Within r²SCAN, InCu4Y2Ge3 in P-4m2 is found to have an average volume per atom of 17 Å3/atom.
Within r²SCAN, NbCaO3 in P-1 is found to have an average volume per atom of 13 Å3/atom.